Calculated properties

formula & space group & method & result & experiment \\
\hline
Rb3TlF4 & Pm-3m & r2SCAN & theoretical density 5.00 g/cc; energy above the convex hull of competing phases 11 meV per atom & - \\
SeCl4 & I41/amd & r2SCAN & theoretical density 2.12 g/cc; energy above the convex hull of competing phases 175 meV per atom; E_coh per atom 1.81 eV atom⁻¹ & SeCl4 (C2/c): density 2.6 g/cm³ (298 K) \\
Cs2AgI & Fm-3m & r2SCAN+rVV10 & theoretical density 4.66 g/cc; energy above the convex hull of competing phases 95 meV per atom; E_coh per atom 2.35 eV atom⁻¹ & - \\
OsIr3B & P3m1 & r2SCAN & theoretical density 20.33 g/cc; E_coh per atom 7.19 eV atom⁻¹; density of states at the Fermi level 0.655 per eV per atom & - \\
Nb2O5 (niobium pentoxide) & Cm & PBEsol & theoretical density 4.32 g/cc & Nb2O5 (phase not stated): density 4.55 g/cm³ \\
rhombohedral bismuth telluride & R-3m & r2SCAN+D4 & theoretical density 7.50 g/cc; energy above the convex hull of competing phases -64 meV per atom & density 7.857 g/cm³ (tellurobismuthite, calculated from X-ray cell) \\
Ca2PdTiO6 & P2_1/c & r2SCAN & theoretical density 4.88 g/cc; energy above the convex hull of competing phases 19 meV per atom; E_coh per atom 5.55 eV atom⁻¹ & - \\
Ba2TiSi2O8 & P4bm & r2SCAN & theoretical density 4.41 g/cc; energy above the convex hull of competing phases -19 meV per atom; E_coh per atom 6.43 eV atom⁻¹ & density 4.43 g/cm³ (fresnoite) \\